Relaxed structures from a DFT study of interstitial O at the C core of the 90° Shockley partial in SiC (F-43m)

They can include metastable forms and reference structures, such as a clean host or a free molecule. Learned potentials proposed many of the starting structures, and made any amorphous part.

The defect in the dipole's cell (C288OSi288), relaxed in r2SCAN:
577
Lattice="15.0888 -15.1411 0.0158 16.9147 15.1411 -0.0209 0 0 12.3218" pbc="T T T"
C 8.444 -7.867 0.008
Si 15.609 -7.253 0.005
C 15.646 -5.362 0.006
C 20.928 -5.382 0.009
Si 22.701 -4.789 0.026
Si 6.6 -4.69 0.008
Si 17.433 -4.734 0.005
C 22.756 -2.905 0.023
C 27.841 -2.915 0.016
C 6.524 -2.8 0.004
C 12.196 -2.821 0.001
C 17.54 -2.844 0.004
Si 2.874 -2.193 0.011
Si 14.034 -2.196 0.004
C 2.614 -0.307 0.032
C 14.295 -0.313 0.006
Si 0.809 0.322 0.005
Si 6.05 0.363 0.016
C 16.279 2.211 0.001
C 11.071 2.346 -0.005
Si 18.08 2.844 -0.004
Si 23.538 2.832 -0.005
Si 12.824 2.898 0.003
C 18.154 4.735 0.001
C 23.541 4.731 -0.008
C 12.868 4.763 0.009
Si 14.63 5.377 0.006
Si 19.951 5.358 0.001
Si 25.354 5.352 -0.011
C 9.34 7.242 0.002
C 14.637 7.254 0.011
C 19.967 7.256 -0.001
Si 11.103 7.854 0.027
Si 16.401 7.888 0.002
Si 21.755 7.895 0.001
C 16.364 9.775 -0.001
C 21.73 9.795 -0.007
Si 12.827 10.356 0.013
Si 18.128 10.411 -0.007
C 18.031 12.3 -0.014
Si 14.469 12.909 -0.015
Si 10.914 0.501 0.14
C 11.078 9.721 0.06
Si 24.522 -2.321 0.165
C 25.083 -0.506 0.491
Si 8.813 0.505 1.166
C 26.586 -0.484 1.287
C 9.41 -2.729 1.447
C 13.046 -12.934 1.542
Si 14.81 -12.295 1.548
C 14.736 -10.405 1.545
C 20.03 -10.367 1.531
Si 11.133 -9.794 1.544
Si 16.504 -9.772 1.546
C 11.132 -7.879 1.542
C 16.491 -7.884 1.545
C 21.776 -7.883 1.541
Si 12.931 -7.25 1.545
Si 18.261 -7.251 1.545
C 18.293 -5.368 1.546
C 7.55 -5.292 1.544
C 12.967 -5.349 1.546
Si 20.069 -4.753 1.549
Si 9.368 -4.657 1.506
Si 14.773 -4.728 1.547
C 20.158 -2.865 1.543
C 14.88 -2.836 1.549
Si 16.697 -2.204 1.542
Si 11.338 -2.15 1.527
C 22.199 -0.375 1.467
C 16.941 -0.318 1.531
Si 18.768 0.312 1.506
Si 30.163 0.313 1.513
Si 23.928 0.38 1.534
C 3.259 2.23 1.532
C 13.648 2.219 1.543
C 18.965 2.2 1.528
C 24.38 2.212 1.532
C 8.448 2.319 1.466
Si 15.426 2.85 1.543
Si 20.802 2.806 1.529
Si 26.267 2.755 1.514
Si 4.981 2.904 1.516
Si 10.2 2.946 1.526
C 15.496 4.736 1.545
C 20.85 4.711 1.537
C 26.248 4.686 1.524
C 10.22 4.794 1.541
Si 6.696 5.401 1.509
Si 11.989 5.38 1.548
Si 17.276 5.368 1.541
C 17.291 7.259 1.541
C 22.668 7.259 1.543
Si 19.072 7.892 1.538
C 19.041 9.788 1.535
Si 15.462 10.396 1.539
Si 20.82 10.434 1.533
C 15.368 12.282 1.527
Si 17.106 12.932 1.524
C 16.881 14.823 1.518
Si 23.546 -7.294 1.555
Si 7.545 -7.225 1.554
C 23.54 -5.444 1.566
Si 25.285 -4.824 1.639
C 3.824 -2.811 1.554
Si 21.939 -2.271 1.553
Si 26.954 -2.319 1.56
Si 5.609 -2.142 1.566
C 5.336 -0.255 1.612
C 11.757 -0.299 1.59
Si 3.48 0.345 1.562
Si 13.501 0.328 1.561
Si 22.657 5.335 1.558
C 11.989 7.242 1.561
Si 13.748 7.873 1.551
C 13.713 9.75 1.554
C 25.242 -2.965 1.742
C 9.092 -0.276 2.893
Si 8.601 -2.102 3.02
C 29.256 -0.334 3.011
Si 21.377 0.262 3.024
Si 27.353 0.265 2.969
C 27.214 2.165 3.05
Si 7.577 2.947 3.015
C 7.579 4.801 3.044
C 15.712 -12.926 3.085
Si 17.462 -12.287 3.09
C 12.044 -10.423 3.082
C 17.393 -10.403 3.086
Si 13.83 -9.784 3.084
Si 19.147 -9.763 3.081
C 8.442 -7.881 3.09
C 13.821 -7.887 3.084
C 19.129 -7.891 3.084
Si 15.606 -7.257 3.085
Si 20.892 -7.279 3.084
Si 10.236 -7.228 3.079
C 15.645 -5.367 3.085
C 20.897 -5.423 3.091
C 10.257 -5.3 3.068
Si 22.661 -4.856 3.1
Si 12.081 -4.703 3.086
Si 17.431 -4.737 3.085
Si 6.652 -4.634 3.09
C 22.652 -3.03 3.105
C 27.841 -2.9 3.107
C 12.165 -2.804 3.096
C 17.536 -2.848 3.082
C 6.646 -2.667 3.089
Si 2.865 -2.196 3.086
Si 14.024 -2.191 3.092
Si 19.327 -2.225 3.081
C 2.622 -0.306 3.085
C 14.297 -0.308 3.113
C 19.569 -0.337 3.06
Si 0.82 0.323 3.068
Si 10.864 0.347 3.092
Si 16.105 0.323 3.088
O 24.235 0.267 3.116
C 21.67 2.149 3.09
C 11.015 2.237 3.061
C 16.287 2.211 3.079
C 5.822 2.352 3.067
Si 18.089 2.841 3.073
Si 29.017 2.816 3.053
Si 12.79 2.854 3.078
C 12.847 4.734 3.086
C 18.161 4.735 3.077
C 23.551 4.672 3.115
Si 25.351 5.329 3.077
Si 9.342 5.397 3.076
Si 14.619 5.362 3.084
Si 19.959 5.358 3.078
C 14.629 7.244 3.088
C 9.338 7.25 3.087
C 19.978 7.265 3.076
Si 11.107 7.845 3.105
Si 16.396 7.882 3.081
Si 21.772 7.908 3.079
C 11.089 9.698 3.135
C 16.36 9.77 3.077
C 21.762 9.832 3.072
Si 12.824 10.359 3.099
Si 18.123 10.407 3.072
C 18.024 12.296 3.063
Si 14.458 12.92 3.058
Si 6.014 0.502 3.214
Si 23.554 2.726 3.162
Si 24.333 -2.399 3.353
C 23.761 -0.664 4.122
Si 8.105 0.511 4.25
C 22.239 -0.529 4.483
C 8.438 2.32 4.55
C 13.03 -12.94 4.615
Si 14.803 -12.302 4.623
C 14.731 -10.411 4.625
C 20.028 -10.365 4.63
Si 11.145 -9.783 4.624
Si 16.5 -9.777 4.626
C 11.138 -7.873 4.619
C 16.485 -7.89 4.626
C 21.776 -7.884 4.624
Si 18.255 -7.26 4.625
Si 23.546 -7.29 4.643
Si 7.543 -7.23 4.63
Si 12.933 -7.249 4.623
C 12.97 -5.352 4.621
C 18.28 -5.382 4.628
C 7.548 -5.299 4.629
Si 20.051 -4.778 4.631
Si 9.364 -4.662 4.62
Si 14.774 -4.731 4.624
C 20.11 -2.908 4.634
C 3.806 -2.83 4.62
C 14.884 -2.842 4.625
C 9.402 -2.733 4.618
Si 21.867 -2.354 4.634
Si 26.961 -2.286 4.649
Si 16.697 -2.206 4.623
Si 5.574 -2.143 4.626
C 26.712 -0.399 4.574
C 16.941 -0.32 4.621
Si 3.418 0.336 4.643
Si 13.436 0.339 4.648
Si 18.746 0.314 4.605
Si 30.147 0.308 4.564
C 3.252 2.229 4.619
C 13.636 2.22 4.622
C 18.952 2.203 4.615
Si 15.423 2.846 4.618
Si 20.781 2.817 4.616
Si 26.327 2.801 4.636
Si 4.977 2.909 4.619
Si 10.194 2.9 4.599
C 15.493 4.734 4.622
C 20.841 4.718 4.621
C 26.275 4.709 4.616
C 10.215 4.765 4.611
Si 22.65 5.337 4.636
Si 6.697 5.397 4.595
Si 11.984 5.368 4.628
Si 17.275 5.365 4.618
C 11.987 7.233 4.642
C 17.289 7.255 4.619
C 22.664 7.259 4.622
Si 13.747 7.865 4.629
Si 19.069 7.887 4.616
C 13.715 9.74 4.631
C 19.036 9.781 4.611
Si 15.462 10.396 4.616
Si 20.814 10.424 4.61
C 15.368 12.285 4.601
Si 17.108 12.932 4.599
C 16.886 14.824 4.579
C 23.544 -5.437 4.652
Si 25.309 -4.854 4.704
Si 11.295 -2.153 4.651
C 5.162 -0.282 4.68
C 11.575 -0.269 4.695
C 25.296 -3.018 4.782
C 24.555 2.142 4.777
Si 25.013 0.244 5.139
C 7.824 -0.283 5.96
C 10.271 -5.327 6.148
Si 8.319 -2.136 6.091
C 19.608 -0.339 6.121
C 29.372 -0.345 6.125
Si 27.584 0.247 6.095
Si 21.467 0.255 6.078
C 21.679 2.156 6.141
C 5.873 2.256 6.144
Si 29.042 2.826 6.15
Si 7.587 2.932 6.103
C 7.578 4.788 6.13
C 18.03 12.299 6.143
Si 14.477 12.902 6.146
C 15.707 -12.927 6.165
Si 17.456 -12.285 6.169
C 12.051 -10.417 6.166
C 17.393 -10.398 6.167
Si 13.834 -9.78 6.167
Si 19.147 -9.744 6.163
C 8.441 -7.879 6.172
C 13.821 -7.884 6.165
C 19.136 -7.871 6.165
Si 15.605 -7.256 6.167
Si 20.906 -7.258 6.165
Si 10.239 -7.239 6.16
C 15.641 -5.365 6.168
C 20.928 -5.384 6.172
Si 22.704 -4.792 6.192
Si 6.599 -4.692 6.168
Si 12.089 -4.715 6.161
Si 17.427 -4.737 6.168
C 22.759 -2.904 6.195
C 27.853 -2.926 6.181
C 6.523 -2.801 6.164
C 12.194 -2.823 6.161
C 17.529 -2.847 6.168
Si 2.874 -2.194 6.168
Si 14.032 -2.198 6.164
Si 19.322 -2.224 6.165
C 2.615 -0.307 6.189
C 14.293 -0.315 6.165
Si 0.811 0.322 6.16
Si 16.092 0.322 6.153
Si 6.049 0.362 6.176
C 27.269 2.147 6.162
C 16.278 2.21 6.159
C 11.071 2.345 6.155
Si 18.08 2.842 6.154
Si 23.534 2.766 6.229
Si 12.824 2.897 6.162
C 18.153 4.734 6.159
C 23.542 4.691 6.184
C 12.867 4.762 6.168
Si 25.347 5.332 6.158
Si 9.344 5.382 6.151
Si 14.629 5.376 6.165
Si 19.95 5.356 6.159
C 9.341 7.236 6.163
C 14.636 7.253 6.169
C 19.966 7.254 6.158
Si 11.108 7.839 6.19
Si 16.4 7.887 6.16
Si 21.755 7.89 6.159
C 11.089 9.695 6.224
C 16.363 9.774 6.157
C 21.73 9.792 6.152
Si 12.832 10.346 6.175
Si 18.127 10.41 6.151
Si 10.913 0.5 6.299
Si 24.541 -2.33 6.36
C 25.128 -0.505 6.881
Si 8.813 0.505 7.326
C 26.638 -0.505 7.521
C 9.409 -2.73 7.608
C 8.448 2.318 7.627
C 13.057 -12.936 7.701
Si 14.816 -12.295 7.707
C 14.738 -10.405 7.706
C 20.03 -10.368 7.691
Si 11.13 -9.803 7.707
Si 16.506 -9.771 7.707
C 11.129 -7.885 7.703
C 16.491 -7.885 7.706
C 21.776 -7.884 7.702
Si 12.929 -7.253 7.706
Si 18.261 -7.252 7.706
Si 23.548 -7.299 7.716
Si 7.543 -7.225 7.713
C 23.546 -5.451 7.727
C 12.965 -5.352 7.708
C 18.292 -5.37 7.707
C 7.549 -5.292 7.704
Si 20.067 -4.756 7.711
Si 9.367 -4.658 7.666
Si 14.77 -4.73 7.708
C 20.148 -2.871 7.706
C 3.823 -2.81 7.712
C 14.875 -2.837 7.712
Si 21.925 -2.276 7.721
Si 26.985 -2.344 7.736
Si 11.337 -2.151 7.688
Si 16.689 -2.205 7.706
Si 5.609 -2.142 7.726
C 22.173 -0.386 7.656
C 16.926 -0.318 7.694
Si 3.48 0.344 7.722
Si 13.499 0.328 7.721
Si 18.744 0.313 7.668
Si 30.187 0.311 7.669
C 3.26 2.229 7.691
C 13.647 2.219 7.704
C 18.954 2.201 7.691
Si 26.27 2.726 7.706
Si 15.424 2.849 7.702
Si 20.787 2.809 7.692
Si 4.981 2.903 7.676
Si 10.2 2.944 7.687
C 15.495 4.736 7.704
C 20.842 4.714 7.699
C 26.242 4.667 7.692
C 10.22 4.792 7.702
Si 22.649 5.339 7.718
Si 6.697 5.4 7.67
Si 11.991 5.375 7.71
Si 17.274 5.369 7.7
C 11.992 7.235 7.726
C 17.29 7.26 7.701
C 22.664 7.261 7.703
Si 13.75 7.867 7.713
Si 19.07 7.893 7.697
C 13.718 9.743 7.716
C 19.04 9.789 7.694
Si 15.466 10.392 7.7
Si 20.819 10.435 7.691
C 15.377 12.277 7.687
Si 17.113 12.93 7.683
C 16.895 14.821 7.676
Si 25.299 -4.85 7.798
C 5.336 -0.255 7.772
C 11.756 -0.299 7.751
C 24.377 2.111 7.812
C 25.278 -3.008 7.897
Si 23.916 0.234 8.056
C 9.092 -0.276 9.054
Si 27.444 0.264 9.118
C 15.717 -12.926 9.246
C 12.053 -10.418 9.243
C 17.395 -10.402 9.246
Si 13.836 -9.78 9.245
Si 19.15 -9.761 9.242
C 8.441 -7.877 9.25
C 13.824 -7.885 9.245
C 19.132 -7.888 9.245
Si 15.608 -7.255 9.246
Si 20.896 -7.276 9.244
Si 10.236 -7.227 9.24
C 15.646 -5.365 9.246
C 20.905 -5.418 9.25
C 10.256 -5.299 9.229
Si 12.08 -4.702 9.247
Si 17.431 -4.735 9.246
Si 6.651 -4.631 9.25
C 17.534 -2.847 9.244
C 6.645 -2.665 9.25
Si 2.867 -2.196 9.248
Si 19.324 -2.223 9.243
Si 8.6 -2.101 9.181
C 2.626 -0.306 9.246
C 19.543 -0.334 9.22
C 29.304 -0.337 9.171
Si 0.826 0.324 9.229
Si 21.338 0.27 9.182
C 11.015 2.236 9.223
C 16.282 2.212 9.241
C 27.254 2.166 9.214
C 5.821 2.352 9.229
Si 18.081 2.844 9.234
Si 29.039 2.823 9.214
Si 7.577 2.946 9.176
Si 12.79 2.853 9.24
C 12.847 4.732 9.249
C 18.156 4.738 9.238
C 7.58 4.8 9.205
Si 25.35 5.336 9.237
Si 9.343 5.396 9.238
Si 14.619 5.361 9.246
Si 19.952 5.365 9.237
C 9.34 7.249 9.248
C 19.975 7.27 9.236
Si 16.397 7.882 9.243
Si 21.767 7.918 9.236
C 16.361 9.769 9.24
C 21.76 9.838 9.231
Si 18.125 10.407 9.234
C 18.027 12.296 9.225
Si 14.476 12.913 9.221
Si 17.465 -12.286 9.251
Si 22.671 -4.849 9.258
C 22.678 -3.023 9.256
C 27.864 -2.916 9.276
C 12.163 -2.804 9.258
Si 14.021 -2.191 9.254
C 14.292 -0.308 9.276
Si 10.864 0.347 9.253
Si 16.097 0.324 9.251
C 21.654 2.161 9.252
Si 23.53 2.771 9.328
C 23.541 4.695 9.276
C 14.63 7.242 9.251
Si 11.11 7.84 9.27
C 11.097 9.691 9.301
Si 12.834 10.349 9.265
Si 24.361 -2.354 9.434
Si 6.013 0.502 9.375
C 23.838 -0.516 9.884
Si 8.105 0.511 10.411
C 22.303 -0.502 10.568
C 26.764 -0.378 10.682
Si 30.165 0.311 10.73
C 8.438 2.321 10.711
C 16.896 14.825 10.744
C 13.043 -12.936 10.777
Si 14.811 -12.299 10.785
C 14.736 -10.407 10.786
C 20.029 -10.363 10.792
Si 11.152 -9.774 10.783
Si 16.504 -9.773 10.787
C 11.141 -7.867 10.779
C 16.489 -7.886 10.786
C 21.778 -7.881 10.785
Si 18.259 -7.255 10.785
Si 23.548 -7.286 10.802
Si 7.542 -7.221 10.789
Si 12.936 -7.245 10.783
C 18.288 -5.375 10.787
C 23.547 -5.431 10.811
C 7.549 -5.293 10.789
C 12.972 -5.349 10.782
Si 20.061 -4.767 10.787
Si 9.364 -4.658 10.781
Si 14.776 -4.729 10.786
C 20.136 -2.893 10.785
C 3.807 -2.828 10.783
C 14.886 -2.84 10.787
C 9.402 -2.731 10.779
Si 21.907 -2.33 10.775
Si 26.967 -2.274 10.794
Si 11.295 -2.152 10.813
Si 16.698 -2.204 10.785
Si 5.575 -2.142 10.788
C 5.162 -0.281 10.842
C 16.937 -0.318 10.784
Si 3.418 0.336 10.807
Si 13.435 0.34 10.812
Si 18.737 0.318 10.764
C 3.253 2.23 10.782
C 13.636 2.22 10.785
C 18.944 2.208 10.776
Si 15.422 2.847 10.781
Si 20.768 2.828 10.772
Si 26.346 2.819 10.777
Si 4.978 2.91 10.781
Si 10.194 2.9 10.761
C 15.493 4.734 10.785
C 20.836 4.729 10.779
C 26.282 4.723 10.77
C 10.216 4.766 10.773
Si 6.699 5.399 10.756
Si 11.984 5.368 10.792
Si 17.274 5.366 10.781
Si 22.639 5.37 10.787
C 11.988 7.234 10.808
C 17.29 7.256 10.782
C 22.659 7.279 10.778
Si 13.749 7.864 10.794
Si 19.069 7.889 10.779
C 13.719 9.738 10.798
C 19.037 9.782 10.774
Si 15.464 10.395 10.781
Si 20.814 10.426 10.772
C 15.373 12.285 10.769
Si 17.113 12.932 10.764
Si 25.304 -4.829 10.851
C 25.283 -2.978 10.906
C 11.574 -0.268 10.857
C 24.562 2.157 10.862
Si 25.021 0.265 11.045
C 7.825 -0.282 12.122
Si 21.495 0.265 12.197
Si 27.575 0.271 12.228
C 15.707 -12.926 12.33
Si 17.457 -12.284 12.332
C 12.056 -10.409 12.325
C 17.394 -10.397 12.328
Si 13.837 -9.775 12.327
Si 19.147 -9.743 12.324
C 13.824 -7.88 12.326
C 19.137 -7.869 12.326
Si 20.906 -7.256 12.326
Si 10.243 -7.232 12.32
C 10.273 -5.322 12.309
Si 12.091 -4.712 12.322
Si 19.338 -2.22 12.318
Si 8.319 -2.135 12.253
C 19.629 -0.335 12.264
C 29.364 -0.337 12.282
Si 16.095 0.323 12.318
C 21.689 2.17 12.282
C 27.273 2.167 12.306
C 5.873 2.257 12.305
Si 29.047 2.835 12.305
Si 7.587 2.934 12.264
C 7.579 4.79 12.291
Si 9.344 5.386 12.312
